Within rev-vdW-DF2//r2SCAN+rVV10, a neutral Sn atom on Ga's site in clean GaN(11-20) (1.14 nm² cell) (remark: r2SCAN+rVV10 missed its lab check; may include the trapping of the dopant's carrier) is found to have an E_seg from atomic layer 5 to the outermost atomic layer (negative if favourable) of -1.76 eV, an E_seg (atomic layer 5 → 2, negative = favorable) of -0.38 eV, a segregation energy from the fifth to the third atomic layer (negative if favorable) of -0.21 eV and a segregation energy to the fourth atomic layer, referenced to the fifth layer (negative if favorable) of 0.05 eV.
A neutral As atom on N's site in pristine (11-20) facet of AlN (in-plane supercell area of 1.07 nm²) was studied in r2SCAN+rVV10 (remark: this method missed its lab check), where its E_seg (layer 5 → top layer), negative if favourable equals -4.43 eV, its segregation energy from the fifth atomic layer to the second atomic layer (negative if favourable) equals -0.74 eV, its segregation energy from the fifth atomic layer to the third atomic layer, negative if favourable equals -0.44 eV and its segregation energy from the fifth atomic layer to the fourth atomic layer (negative if favourable) equals -0.05 eV.